Computed values

When a short-circuited Ir(110)/HfO₂(001)/Ir(110) capacitor with a polar Pca2_1 film (8 cation planes thick, fcc Ir strained to fit the film, abrupt single-domain model, polarization counted from cubic fluorite, polarized from bottom to top, with one O moved from the film's outermost layer into the electrode at the bottom interface, one per 79 Å², neutral cell, planes counted from the interface that the polarization points away from) is calculated with r²SCAN+rVV10 (remark: not checked against measurements), the PDOS of cation plane 1 at the Fermi level is 0.057 per eV per cation, the PDOS of cation plane 2 at the Fermi level is 0.0039 per eV per cation, the PDOS of cation plane 3 at the Fermi level is 0.00023 per eV per cation, the PDOS of cation plane 4 at the Fermi level is 1.6e-05 per eV per cation, the PDOS of cation plane 5 at the Fermi level is 3.4e-05 per eV per cation and the PDOS of cation plane 6 at the Fermi level is 0.00042 per eV per cation.

We ran r²SCAN+rVV10 on a short-circuited Ru(0001)/Hf₀.₅Zr₀.₅O₂(111)/Ru(0001) capacitor with a polar Pca2_1 film (6 cation planes thick, ordered alloy, hcp Ru strained to fit the film, abrupt single-domain model, polarization counted from cubic fluorite, with Ta in place of the metal of the electrode's first plane at its top interface, polarized toward the top interface, planes counted from the interface that the polarization points away from) (remark: not checked against measurements; the film became distorted at an interface) and found that its PDOS of cation plane 1 at the Fermi level is 0.092 per eV per cation, its PDOS of cation plane 2 at the Fermi level is 0.0054 per eV per cation, its PDOS of cation plane 3 at the Fermi level is 0.00030 per eV per cation, its PDOS of cation plane 4 at the Fermi level is 0.00032 per eV per cation, its PDOS of cation plane 5 at the Fermi level is 0.0078 per eV per cation and its PDOS of cation plane 6 at the Fermi level is 0.13 per eV per cation.

When a shorted capacitor of polar (Pca21) ZrO2 (001) between Mo(110) electrodes (8 cation planes thick, bcc Mo strained to fit the film, abrupt single-domain model, polarization counted from cubic fluorite, with 1/2 O added for each outermost cation at its top interface, polarized toward the top interface, planes counted from the interface that the polarization points away from) is calculated with r²SCAN+rVV10 (remark: not checked against measurements), the PDOS of cation plane 1 at the Fermi level is 0.085 per eV per cation, the PDOS of cation plane 2 at the Fermi level is 0.0050 per eV per cation, the PDOS of cation plane 3 at the Fermi level is 0.00029 per eV per cation, the PDOS of cation plane 4 at the Fermi level is 2.7e-05 per eV per cation, the PDOS of cation plane 5 at the Fermi level is 3.5e-05 per eV per cation and the PDOS of cation plane 6 at the Fermi level is 0.00046 per eV per cation.

When a short-circuited CoAl(110)/ZrO₂(001)/CoAl(110) capacitor with a ferroelectric Pca2_1 film (8 cation planes thick, CsCl-type CoAl strained to fit the film, abrupt single-domain model, polarization counted from cubic fluorite, polarized from bottom to top, with one O moved from the film's outermost layer into the electrode at the top interface, one per 80 Å², neutral cell, planes counted from the interface that the polarization points away from) is calculated with r²SCAN+rVV10 (remark: not checked against measurements; the electrode is strained by up to 6.5%), the PDOS of cation plane 1 at the Fermi level is 0.037 per eV per cation, the PDOS of cation plane 2 at the Fermi level is 0.0027 per eV per cation, the PDOS of cation plane 3 at the Fermi level is 0.00012 per eV per cation, the PDOS of cation plane 4 at the Fermi level is 1.1e-05 per eV per cation, the PDOS of cation plane 5 at the Fermi level is 2.9e-05 per eV per cation and the PDOS of cation plane 6 at the Fermi level is 0.00032 per eV per cation.

When a tetragonal PbZr₀.₅Ti₀.₅O₃(001) thin film (space group P4mm) with copper (001) top and bottom electrodes shorted together (16 cation planes thick, ending in (Zr,Ti)O2 below and PbO above, ordered alloy, fcc Cu strained to fit the film, single domain, polarized toward the top interface, planes counted from the interface that the polarization points away from) is calculated with r²SCAN+rVV10 (remark: not checked against measurements), the PDOS of cation plane 1 at the Fermi level is 0.026 per eV per cation, the PDOS of cation plane 2 at the Fermi level is 0.0058 per eV per cation, the PDOS of cation plane 3 at the Fermi level is 0.0017 per eV per cation, the PDOS of cation plane 4 at the Fermi level is 9.1e-05 per eV per cation, the PDOS of cation plane 5 at the Fermi level is 5.8e-05 per eV per cation and the PDOS of cation plane 6 at the Fermi level is 2.4e-06 per eV per cation.

We ran r²SCAN+rVV10 on a tetragonal BaTiO₃(001) thin film (space group P4mm) with chromium (001) top and bottom electrodes shorted together (17 cation planes thick, ending in BaO, bcc Cr strained to fit the film, started as one domain, polarity named as it started, planes counted from the interface that the polarization points away from) (remark: not checked against measurements; the film split into two opposed domains, so its polarization and field are only means) and found that its PDOS of cation plane 1 at the Fermi level is 0.050 per eV per cation, its PDOS of cation plane 2 at the Fermi level is 0.42 per eV per cation, its PDOS of cation plane 3 at the Fermi level is 0.0065 per eV per cation, its PDOS of cation plane 4 at the Fermi level is 0.63 per eV per cation, its PDOS of cation plane 5 at the Fermi level is 0.0083 per eV per cation and its PDOS of cation plane 6 at the Fermi level is 0.66 per eV per cation.

When a shorted capacitor of wurtzite Al0.67Sc0.33N (0001) between Ru-ended RuAl(001) electrodes (8 cation planes thick, ordered alloy with zigzag chains of the rarer cation, CsCl-type RuAl strained to fit the film, abrupt single-domain model, polarized from bottom to top, with one N moved from the film's outermost layer into the electrode at the bottom interface, one per 83 Å², neutral cell, planes counted from the interface that the polarization points away from) is calculated with r²SCAN+rVV10 (remark: not checked against measurements; the electrode is strained by up to 5.5%), the PDOS of cation plane 1 at the Fermi level is 0.051 per eV per cation, the PDOS of cation plane 2 at the Fermi level is 0.0064 per eV per cation, the PDOS of cation plane 3 at the Fermi level is 0.00065 per eV per cation, the PDOS of cation plane 4 at the Fermi level is 0.00011 per eV per cation, the PDOS of cation plane 5 at the Fermi level is 0.00015 per eV per cation and the PDOS of cation plane 6 at the Fermi level is 0.00086 per eV per cation.

We ran r²SCAN+rVV10 on a shorted capacitor of polar (Pca21) Hf0.5Zr0.5O2 (001) between Ta-ended TaN(111) electrodes (8 cation planes thick, ordered alloy, rock-salt TaN strained to fit the film, abrupt single-domain model, polarization counted from cubic fluorite, with 1 O added for each outermost cation at its top interface, polarized toward the top interface, planes counted from the interface that the polarization points away from) (remark: not checked against measurements; an electrode reconstructed) and found that its PDOS of cation plane 1 at the Fermi level is 0.32 per eV per cation, its PDOS of cation plane 2 at the Fermi level is 0.016 per eV per cation, its PDOS of cation plane 3 at the Fermi level is 0.0018 per eV per cation, its PDOS of cation plane 4 at the Fermi level is 0.00020 per eV per cation, its PDOS of cation plane 5 at the Fermi level is 0.00016 per eV per cation and its PDOS of cation plane 6 at the Fermi level is 0.0014 per eV per cation.

When a shorted capacitor of polar (Pca21) Hf0.5Zr0.5O2 (111) between Pt(111) electrodes (6 cation planes thick, ordered alloy, fcc Pt strained to fit the film, abrupt single-domain model, polarization counted from cubic fluorite, polarized from bottom to top, with one O vacancy just under cation plane 6 from the bottom (by its place in the cubic fluorite), on a site that is threefold in the bulk, one per 45 Å², neutral cell, planes counted from the interface that the polarization points away from) is calculated with r²SCAN+rVV10 (remark: not checked against measurements; an electrode reconstructed; the vacancy moved to another sort of site, and these values are for that one), the PDOS of cation plane 1 at the Fermi level is 0.033 per eV per cation, the PDOS of cation plane 2 at the Fermi level is 0.0021 per eV per cation, the PDOS of cation plane 3 at the Fermi level is 0.00012 per eV per cation, the PDOS of cation plane 4 at the Fermi level is 0.00015 per eV per cation, the PDOS of cation plane 5 at the Fermi level is 0.0029 per eV per cation and the PDOS of cation plane 6 at the Fermi level is 0.054 per eV per cation.

When a shorted ferroelectric capacitor with P4mm PbZr₀.₅Ti₀.₅O₃(001) meeting the terminal Co plane of CoAl(001) at both interfaces (16 cation planes thick, ending in (Zr,Ti)O2 below and PbO above, ordered alloy, CsCl-type CoAl strained to fit the film, abrupt single-domain model, polarized toward the top interface, planes counted from the interface that the polarization points away from) is calculated with r²SCAN+rVV10 (remark: not checked against measurements), the PDOS of cation plane 1 at the Fermi level is 0.063 per eV per cation, the PDOS of cation plane 2 at the Fermi level is 0.0080 per eV per cation, the PDOS of cation plane 3 at the Fermi level is 0.0027 per eV per cation, the PDOS of cation plane 4 at the Fermi level is 0.00019 per eV per cation, the PDOS of cation plane 5 at the Fermi level is 7.1e-05 per eV per cation and the PDOS of cation plane 6 at the Fermi level is 5.6e-06 per eV per cation.

We ran r²SCAN+rVV10 on a short-circuited W(110)/Hf₀.₅Zr₀.₅O₂(001)/W(110) capacitor with a polar Pca2_1 film (8 cation planes thick, ordered alloy, bcc W strained to fit the film, abrupt single-domain model, polarization counted from cubic fluorite, with Mo in place of the metal of the electrode's first plane at its top interface, polarized toward the top interface, planes counted from the interface that the polarization points away from) (remark: not checked against measurements) and found that its PDOS of cation plane 1 at the Fermi level is 0.11 per eV per cation, its PDOS of cation plane 2 at the Fermi level is 0.0068 per eV per cation, its PDOS of cation plane 3 at the Fermi level is 0.00034 per eV per cation, its PDOS of cation plane 4 at the Fermi level is 2.9e-05 per eV per cation, its PDOS of cation plane 5 at the Fermi level is 6e-05 per eV per cation and its PDOS of cation plane 6 at the Fermi level is 0.00081 per eV per cation.

We ran r²SCAN+rVV10 on a shorted capacitor of polar (Pca21) ZrO2 (001) between Si-ended WSi2(001) electrodes (8 cation planes thick, tetragonal WSi2 strained to fit the film, abrupt single-domain model, polarization counted from cubic fluorite, polarized from bottom to top, with one O moved from the film's outermost layer into the electrode at the top interface, one per 53 Å², neutral cell, planes counted from the interface that the polarization points away from) (remark: not checked against measurements) and found that its PDOS of cation plane 1 at the Fermi level is 0.068 per eV per cation, its PDOS of cation plane 2 at the Fermi level is 0.0033 per eV per cation, its PDOS of cation plane 3 at the Fermi level is 0.00025 per eV per cation, its PDOS of cation plane 4 at the Fermi level is 2.2e-05 per eV per cation, its PDOS of cation plane 5 at the Fermi level is 2.8e-05 per eV per cation and its PDOS of cation plane 6 at the Fermi level is 0.00033 per eV per cation.

When a shorted capacitor of wurtzite Al0.67Sc0.33N (0001) between Ru(0001) electrodes (8 cation planes thick, ordered alloy with zigzag chains of the rarer cation, hcp Ru strained to fit the film, abrupt single-domain model, polarized from bottom to top, with one N moved from the film's outermost layer into the electrode at the top interface, one per 83 Å², neutral cell, planes counted from the interface that the polarization points away from) is calculated with r²SCAN+rVV10 (remark: not checked against measurements), the PDOS of cation plane 1 at the Fermi level is 0.028 per eV per cation, the PDOS of cation plane 2 at the Fermi level is 0.0030 per eV per cation, the PDOS of cation plane 3 at the Fermi level is 0.00039 per eV per cation, the PDOS of cation plane 4 at the Fermi level is 7.5e-05 per eV per cation, the PDOS of cation plane 5 at the Fermi level is 0.00021 per eV per cation and the PDOS of cation plane 6 at the Fermi level is 0.00099 per eV per cation.